Calculated properties

G0W0@r2SCAN gives ordered Sr$_{0.75}$Ca$_{1.25}$HfO$_4$ [No. 5] (gap: G0W0, wavelength: 589, thickness: 500) a calculated E$_g$ (G0W0, target gap for shifting the spectrum) of 6.17 eV.
G0W0@r2SCAN predicts that Ca$_2$(PO$_4$)I [No. 57] (gap: G0W0, wavelength: 589, thickness: 500) has a calculated E$_g$ (G0W0, target gap for shifting the spectrum) of 6.70 eV.